| formula | space group | case | method | remark | result |
|---|---|---|---|---|---|
| Sc<sub>4</sub>Zr<sub>2</sub>In<sub>2</sub>ON | I4/mmm, tetragonal | - | PET-OMat-S (machine-learned potential) | - | volume 18.0 Å³/atom |
| K<sub>3</sub>In<sub>2</sub>Br<sub>5</sub> | I4/mmm, tetragonal | +2.25% shear strain between [110] and [001] | CAM-B3LYP | without LO-TO splitting | top optical phonon 135 cm-1 |
| anatase-type zirconia | - | - | DFT (r2SCAN) | - | energy relative to the Pnma structure -40.85 meV/atom |
| W<sub>2</sub>CoNi | Pmm2, orthorhombic | - | DFT (PBEsol) | - | energy of formation 0.01 eV/atom |
| Cs2AuGaH6 | Cm | - | DFT (r2SCAN) | - | theoretical smallest direct gap 4.388 eV |
| CsRhSe<sub>2</sub> | R3m, rhombohedral | - | PET-OMAD-S (machine-learned potential) | without LO-TO splitting | top optical phonon 230 cm-1 |
| Y<sub>3</sub>Zn<sub>2</sub> | Cmmm, orthorhombic | - | DFT-LDA | doubtful: it includes the strain energy of another functional's geometry | energy of formation -0.18 eV/atom |
| KAlSiO<sub>4</sub> | I-4, tetragonal | +3.6% biaxial strain in the (110) plane, other dimensions held | hybrid DFT (HSE06) | - | theoretical smallest direct gap 5.997 eV |